At the rev-vdW-DF2 level, the reaction MoO2(acac)2* → MoO2(CH3C(O)CC(CH3)O)(acac)* + H* on Mo(110) (acac: acetylacetonate) (remark: this method missed its lab check) shows an activation energy from the adsorbed reactant of 0.59 eV and a saddle-point energy with respect to the gaseous reactant of -5.41 eV.
According to rev-vdW-DF2, the reaction SiH3CH3* → SiH2CH3* + H* on Si-terminated tetragonal MoSi2(112) precovered with 14.5 F per nm² (1.24 nm² cell) (remark: this method missed its lab check on clean surfaces' barriers; the surface itself rearranges; the layer has a lower arrangement that the search missed; the layer rearranges into a higher form than its reference, and a lower one may exist; may include a further rebuilding of the surface) has an activation energy from the adsorbed reactant of 0.83 eV and a reverse activation barrier from the separately adsorbed products of 0.83 eV.
At the rev-vdW-DF2 level, the reaction cyclo[C(CH3)(NCH3)N(CH3)Si]* → SiN(C(CH3)(NCH3))(CH3)* on Ru(10-11) (remark: this method missed its lab check; a pose with a barely broken bond is lower; DFT didn't follow the whole path) shows an activation energy from the adsorbed reactant of 0.54 eV.
At the rev-vdW-DF2 level, scission of surface-bound CCN into surface-bound CN and a carbon adatom on Rh(111) (remark: this method missed its lab check) shows an activation energy from the adsorbed reactant of 1.20 eV.
At the rev-vdW-DF2 level, the reaction Zn(C2H5)* → Zn* + C2H5* on Co(0001) (remark: this method missed its lab check) shows an activation energy from the adsorbed reactant of 0.78 eV.